* PZO (space group Pbam), N at the O position, 4f site with 2 Zr neighbours at a mean 2.05 Å: DFT-HSE06 (remark: this charge state isn't settled) N–O nearest-neighbour bond length for charge +5 1.26 Å, N dopant offset from the lattice site at q = +5 1.62 Å, N–O nearest-neighbour bond length for charge +2 1.36 Å, N dopant offset from the lattice site at q = +2 0.65 Å, N–Zr nearest-neighbour bond length for charge -1 2.07 Å, N dopant offset from the lattice site at q = -1 0.22 Å